| crystal | system | functional | remark | reactive adsorption energy E_ads vs. gas-phase adsorbate (more negative = stronger binding) [eV] |
|---|---|---|---|---|
| Zr(NMe2)4 adsorbed on α-cristobalite SiO2(101) with 4.9 single silanols per nm² | coverage 0.61 per nm², reacted: ZrC8H26N4 (with H2 from the surface, on O) | rev-vdW-DF2//r2SCAN+rVV10 | the same calculation in r2SCAN+rVV10 missed its lab check; other products may be lower | -2.57 |
| AlMe3 adsorbed on bare Si(100), with buckled dimers (p(2×2)) | coverage 0.85 per nm², reacted: split into AlC2H6 (on Si) and CH3 (on Si), 1 Al-C bond opened | r2SCAN+rVV10 | this method missed its lab check; counts from the monomer, though the vapour can be largely dimers | -2.84 |
| acetylacetone (enol) adsorbed on aminated monoclinic HfO2(001), with 3.8 bridging NH2 and 3.8 bridging OH per nm² | coverage 0.95 per nm², reacted: split into C5H7O2 (on Hf) and H (on N), 1 O-H bond opened | RPBE-D3//r2SCAN+rVV10 | not checked against measurements; the surface is metastable, as it has a lower form; other products may be lower | -1.35 |
| O₃ on clean Ru(0001) | coverage 0.99 per nm², reacted: split into 3 × O (on Ru), 2 O-O bonds opened | r2SCAN+rVV10 | this method missed its lab check | -10.79 |
| MgCp2 adsorbed on Si0.5Ge0.5(100)-(2×1), with one Cl on each dimer atom | coverage 0.82 per nm², reacted: MgC10H10Cl (with Cl from the surface, on Cl and Si), 3 Mg-C and 1 C-H bonds opened and 1 C-H bond formed | ωB97M-V//r2SCAN+rVV10 | not checked against measurements; one random arrangement of the alloy; other products may be lower | -0.83 |
| MoO₂Cl₂ on fluorinated cubic bixbyite Y₂O₃(111) with F_br at 3.1 nm⁻² | coverage 0.52 per nm², reacted: split into MoO2Cl (on O and Y) and Cl (on Y), 1 Mo-Cl bond opened | RPBE-D3//r2SCAN+rVV10 | not checked against measurements; other products may be lower | -2.59 |
| HCl adsorbed on hydroxylated α-Al2O3(1-102), with 4.1 terminal OH and 4.1 bridging OH per nm² | coverage 0.82 per nm², reacted: split into Cl (on Al) and H (on O), 1 Cl-H bond opened | r2SCAN+rVV10 | not checked against measurements | -2.12 |
| H₂Se on clean Mo(110) | coverage 0.89 per nm², reacted: split into Se (on Mo) and 2 × H (on Mo), 2 Se-H bonds opened | RPBE | the same calculation in r2SCAN+rVV10 missed its lab check; other products may be lower | -4.14 |
| AlN(101̄0) with one OH on each top Al and one H on each top N, with adsorbed SiCl₄ | coverage 1.08 per nm², reacted: split into SiCl3 (on O) and Cl (unbound), 1 Si-Cl bond opened | HSE06-D3//r2SCAN+rVV10 | not checked against measurements; the surface is metastable, as it has a lower form; other products may be lower | -1.65 |
| GeH₄ on the clean bixbyite In₂O₃(111) surface | coverage 0.56 per nm², reacted: split into GeH3 (on O) and H (on O), 1 Ge-H bond opened | r2SCAN+rVV10 | not checked against measurements; electrons probably enter the slab's conduction band, so it's sensitive to the cell and method; other products may be lower | -0.68 |